With r2SCAN (on a learned potential's structures, which DFT didn't relax again where its forces were small, with any size correction from that potential's own relaxations), we obtain for zircon-type GdVO4 a lowest energy barrier for long-range migration of interstitial H of 0.383 eV. With DFT-r2SCAN, we obtain for Dy4Se7 (P-4m2, No. 115) a cell volume per atom of 23.9 Å3/atom.